First-principles data

Lu₂Mg₂Ga₂HfGeO₁₂ in Ibca, #73
functional: HSEsol
calculated band gap: 5.2 eV

Ag₂Ga₂Te₃Se in C2, #5
functional: r2SCAN+rVV10
energy of formation: -0.3 eV per atom

Cs₂Zn₂₅Te₂₆ in P4̄m2, #115
functional: r2SCAN+rVV10
density: 5.66 g/cm³
energy above competing phases: 29 meV/atom
cohesive energy: 2.61 eV/atom

(101)-oriented Li₂UW₂O₁₀ surface in P1̄, #2
functional: DFT-r2SCAN
surface energy: 0.4 J/m²

V₃Re₄N₅ in P6̄m2, #187
functional: DFT-r2SCAN
net moment: 0.0 μB per atom

SrLaInS₄ in Pmc2₁, #26
functional: derived from HSE06, and from the study of doping limits (r2SCAN+rVV10, against HSE06's band edges)
span between the two doping limits: 0.66 eV

MgCdAs₄ in P222₁, #17
functional: DFT-r2SCAN
bulk modulus: 44 GPa

Pd4Pt11Hg2Bi12Te2 in R-3m, (0001) surface
functional: RPBE
adsorption energy of O by RPBE: 2.34 eV
adsorption energy of OOH by RPBE: 4.10 eV
adsorption energy of O less that of OOH by RPBE: -1.75 eV

CuGeAsTe in R3m, #160
functional: r2SCAN+rVV10
energy of formation: 0.0 eV per atom

Li₃Sn₇Te₁₀ in P4/mmm, #123
functional: DFT-r2SCAN
density: 5.92 g/cm³
energy above competing phases: 41 meV/atom
cohesive energy: 2.93 eV/atom
states at Fermi level: 0.40 per eV per atom

Sm₃BCN₄ in Imm2, #44
functional: DFT-r2SCAN
remark: 4f moments left out
net moment: 0.0 μB per atom

Hf₂Zr₅B₄N₄ in R3̄m, #166
functional: DFT-r2SCAN
net moment: 0.0 μB per atom